First-principles data

Within HSE06, ordered Ga0.6Al0.4P0.6Sb0.4 (R3m) is found to have a N(E) within ~0.4 eV of EF of 0.014 states/eV per atom.
Within SG4, the (11-20) surface of NiBiTe (P3m1) (12.0 Å film) (remark: doubtful: it includes the strain energy of another functional's geometry) is found to have a surface energy σ of 0.78 J m-2.
The (110) surface of MgPd2Cu intermetallic (Fm-3m) (film 8.6 angstroms in thickness) was studied in r2SCAN+SOC (remark: doubtful: it includes the strain energy of another functional's geometry), where its surface energy σ equals 1.41 J m-2.
An iodine atom occupying a tellurium lattice site (next to 1 Be and 3 Hg) in beryllium mercury telluride (BeHg3Te4) (Amm2) (1/16 substitution) was studied in HSE06, where its calculated largest energy gap near the Fermi level equals 0.564 eV and its calculated highest occupied to lowest unoccupied eigenvalue gap equals 0.000 eV.
A tantalum atom occupying a lanthanum lattice site in tetragonal LaVO4 (1/6 substitution) was studied in r2SCAN, where its energy of substitution equals 5.42 eV.
Within PBEsol+SOC, MoCr3Rh4 (I4/mmm) (remark: not the ground state) is found to have a total magnetic moment per atom of 0.07 μB per atom.
The (110) surface of HfRhCuZn intermetallic (F-43m) (film 6.6 angstroms in thickness) was studied in r2SCAN, where its mean nearest-neighbour distance equals 2.618 Å, its slab thickness between the outermost nuclei equals 4.402 Å and its shortest interatomic distance equals 2.566 Å.
Cu3AgCd2Ge2Se4Te4 (P1) was studied in HSE06, where its mass per unit volume equals 5.786 g/cc, its mean nearest-neighbour distance equals 2.508 Å, its cell parameter a equals 7.227 Å, its lattice constant b equals 7.299 Å, its unit-cell parameter c equals 8.551 Å and its Ag–neighbour distance averaged over the 4 closest atoms equals 2.686 Å.
Within vdW-DF, Al substituting for Cd (site 2 of 6) in CdO (P3m1) (1 in 24) (remark: doubtful: it includes the strain energy of another functional's geometry) is found to have an energy of substitution of -4.20 eV.
Within HISS, the (11-20) surface of YPd2ZnGa2 intermetallic (P-3m1) (film 8.5 angstroms in thickness) is found to have an electron work function of 4.34 eV.
Within r2SCAN, Co substituting for Fe in V3Fe (Pm-3n) (1 in 8) is found to have a cell parameter a of 4.615 Å, an average distance from the dopant site to its 12 nearest neighbors of 2.587 Å and a volumetric strain based on volume per atom of 0.018 %.
A neutral O interstitial in Cd5Zn3S7Te (Cm) (32-atom cell) was studied in SOGGA11-X, where its calculated largest energy gap near the Fermi level equals 3.855 eV and its calculated highest occupied to lowest unoccupied eigenvalue gap equals 3.855 eV.
Within PBEsol, a (110)-oriented SnSeTe surface (C2/m) (film 7.6 angstroms in thickness) is found to have a surface energy σ of 0.33 J m-2.
When YScO3 (phase not stated) is measured, the band gap is 5.8 eV (film, co-sputtered on Ge). A lanthanum atom occupying an yttrium lattice site in yttrium scandium oxide (YScO3) (Pnma) (1/8 substitution) was studied in r2SCAN, where its calculated largest energy gap near the Fermi level equals 4.907 eV and its calculated highest occupied to lowest unoccupied eigenvalue gap equals 4.907 eV.
Within PBEsol, Mn3Zn2Ga2 intermetallic (C2/m) is found to have a cell parameter a of 8.999 Å, a lattice constant b of 3.498 Å and a unit-cell parameter c of 5.875 Å.
Within r2SCAN, the (11-20) surface of RuPtAl4 intermetallic (R-3m) (film 6.2 angstroms in thickness) is found to have an electron work function of 4.39 eV.